DFT results

[r2SCAN+rVV10] amorphous SiO2 after drying, with exposed, strained Si and a free OH coverage of 1.4 per nm², reaction O-H* + SiMe3(NMe2) → O-SiMe3* + HNMe2 (SiMe3(NMe2) = (dimethylamino)trimethylsilane), 1.45 nm² periodic slab model (remark: this method missed its lab check on barriers; one patch of a glass that a learned potential made; the slab has a lower form): energy barrier with respect to the adsorbed state = 1.43 eV, apparent activation energy relative to the separated reactants = -0.43 eV
[r2SCAN+rVV10] H/Si(110) surface, H-covered everywhere but the reaction site, reaction H2Se(g) → SeH* + H* (dissociative adsorption) at two bonded surface atoms (bare Si and bare Si), 1.25 nm² simulation cell (remark: this method missed its lab check on barriers): activation energy with respect to the adsorbed reactant = 0.05 eV, TS energy vs. separated reactants = -0.80 eV, barrier for the reverse reaction = 2.09 eV